Calculated properties

At the r2SCAN+rVV10 level, the (100) surface of Ti4Nb4Zn (space group I4/mmm) (4.7 Å film) shows a surface energy of 2.34 J/m². According to PET-OMat-S (machine-learned potential), ScIn2N3 (space group Immm) has a formation energy of -0.44 eV per atom. According to DFT-HSE06, Sc4Ni3In (space group C2/m) has a calculated band gap of 0.00 eV. According to DFT-PBEsol, a tungsten-on-gold substitution (W_Au) in β-AuTi3 (space group Pm-3n, no. 223) (substitution level 1/8) has a substitution energy of 1.85 eV.